DFT results

| Formula | System | Method | Remark | top-interface CBO shift from the stoichiometric-interface value [eV] |
|---|---|---|---|---|
| short-circuited TiN(111)/Hf0.5Zr0.5O2(001)/TiN(111) capacitor with a polar Pca2_1 film and Ti-terminated electrodes | 8 cation planes thick, ordered alloy, rock-salt TiN strained to fit the film, abrupt single-domain model, polarization counted from cubic fluorite, with 1/2 O added and 1/2 H added for each outermost cation at its top interface, polarized away from the top interface | r2SCAN+rVV10 | not checked against measurements; the film became distorted at an interface; the reference film became distorted at an interface | -0.15 |